Simulation summary

DFT (PBEsol) predicts that MgNbPt2 (P4/mmm) has a lowest zone-centre optic mode frequency (negative when imaginary) of 91.50 1/cm. DFT (PBEsol) predicts that B1 ZnO (uniaxial strain ∥ [001]: +1.5%) has an E_strained − E_unstrained of 0.717 meV atom⁻¹ and an axial stress under uniaxial loading (tensile positive) of 2.017 GPa. DFT (LDA) predicts that CsAgH2I4 (I422) (remark: without LO-TO splitting) has a highest optical phonon frequency at Γ of 950 1/cm. HISS gives B19 TiPt (Pmma) a density of states within about 0.2 eV of the Fermi energy of 0.636 states/eV per atom and an average Fermi velocity of 4.485 10⁵ m/s. DFT (PBEsol) predicts that MnRu2Bi (Immm) has a computed E_g of 0.00 eV. DFT (r2SCAN) predicts that CsLaPbF6 (P3) has a volume per atom of 17.1 Å3/atom. DFT (r2SCAN) gives NiAs-type NbS (ε_biax = -1.5% in the (10-10) plane) a cell length c of 6.528 Å, a theoretical density of 6.745 g/cm^3, an average nearest-neighbour interatomic distance of 2.507 Å, a shortest Nb–neighbor distance in the first coordination shell of 2.507 Å, a longest Nb–neighbour distance in the first coordination sphere of 2.512 Å and a lattice strain perpendicular to the (10-10) planes of 1.580 %. In experiments on unstrained NbS (NiAs type, P63/mmc), a = 3.32, c = 6.46 Å (with excess S, X-ray powder diffraction). DFT (r2SCAN) predicts that θ-Al2O3 (C2/m) (-1% uniaxial strain along [010]) has a longest Al–neighbour distance in the first coordination sphere of 1.987 Å and an avg. transverse strain ε_T of 0.219 %.